Calculated properties

(110)-oriented intermetallic Ba2Cd surface [I4/mmm], 14.8 Å film by r2SCAN+SOC => density of states within about 0.2 eV of the Fermi energy 1.097 states/eV per atom
intermetallic MnFe2PdNi2, (110) film, about 7 Å thick, with Co for the outermost Mn by DFT (PBEsol) => average distance from each atom to its closest neighbor 2.418 Å, thickness t measured between outermost atomic centres 5.831 Å, substituent–host nearest-neighbor distance in the film 2.368 Å
intermetallic TiW7 [P-4m2], chromium on the tungsten site (Cr_W) (site 2 of 3), 1 in 28 by HSE12s => density of states within about 0.4 eV of the Fermi energy 0.552 states/eV per atom
strontium yttrium silver selenide (SrYAgSe3) [C2/m] by HSE06 hybrid DFT => lattice parameter along the a axis 18.12 Å, lattice parameter b 4.127 Å, cell parameter along the c axis 8.661 Å
sodium cadmium titanium oxide (Na2CdTiO4) [I-4], (100) facet, 7.6 Å film by DFT-LDA => E_vac − E_VBM 6.01 eV
cobalt germanide (Co2Ge) [P4/nmm], aluminum on the germanium site (Al_Ge), 1 in 8 by r2SCAN meta-GGA (remark: doubtful) => substitutional energy -0.12 eV
Al3 As4 Ga3 Sb2 [Pmm2], neutral gallium on the antimony site (Ga_Sb) (site 2 of 2), 24-atom cell, from the pure elements by PET-OMat-S (machine-learned potential) => defect formation enthalpy ΔHf 1.34 eV
indium arsenide (InAs) [P42/mnm], (001) facet, 4.3 Å film by PBEsol+D3(BJ) => E_vac − E_VBM 5.27 eV [observed: InAs (F-43m): ionisation energy = 5.42 eV]